r²SCAN gives Ba2AuAl6Si4 [R-3m] a ρλ along the worst axis of 106 ×10⁻¹⁶ Ω m².